First-principles data

r²SCAN predicts that Ca2BeSiF2 (P63/mmc) has a static dielectric constant of 12.
AMSET without the carriers' screening of phonons (r2SCAN's bands fitted to HSE06's, with spin-orbit coupling) predicts that ordered SnAs₁.₅P₀.₅ (No. 8) (temperature: 900, bands: hse06, carriers: holes, doping: 19) has a Seebeck coefficient with 10¹⁹ holes per cm³ at 900 K by AMSET of 464 μV/K, a peak power factor with holes at 900 K by AMSET of 65.8 μW/(cm K²), a peak power factor with holes at 900 K by AMSET along the best axis of 81.0 μW/(cm K²), a ratio of the best axis's peak power factor with holes at 900 K by AMSET to the worst axis's at that doping of 1.4 and a peak figure of merit with holes at 900 K for an assumed lattice of 2.03.
r2SCAN, of the electrons alone, at long wavelengths gives Sc2TiO5 (Cmc21) a birefringence of 0.037 and a refractive index of 2.096.
r²SCAN gives ordered Ga₀.₅Al₀.₅Sb (No. 122) a volume of 29 Å³ per atom.